Computed values

Task: estimate the DD-RSH-CAM result for a W$_{Al}$ center in rhombohedral AlF$_{3}$ (remark: spin-orbit coupling matters here, and is left out; less sure for a partly filled d or f shell; the host's gap may be too wide).
Answer: (-4/-2) charge transition level above the VBM 15.11 eV and (-4/-2) charge transition level below the CBM 0.40 eV

Task: estimate the HISS result for a Sb$_{Si}$ center in quartz (SiO$_{2}$) (P3$_{2}$21) (net magnetization 0 μB (q = +1), 1 μB (q = 0)) (remark: this method missed its lab check).
Answer: (0/+1) charge transition level above the VBM 4.50 eV and donor ionization energy (0/+1) 4.47 eV